Calculated properties

hexagonal lanthanum oxide (P-3m1, trigonal), aluminum incorporated on the lanthanum sublattice adjacent to an oxygen monovacancy, charge +1, spin 1/2, on the O site with 6 La at a mean 2.73 Å, about Cs symmetry, nucleus: La with 6 O at 2.34 to 2.77 Å, 3.89 Å from the atom with the most spin, mean of 2 alike / PBEsol on HSE06 geometries (remark: the isotropic part lacks core polarization) / isotropic hyperfine constant a_iso of ¹³⁹La 209 MHz / lanthanum-139 axial hyperfine parameter b (with A∥ = a + 2b) 21.9 MHz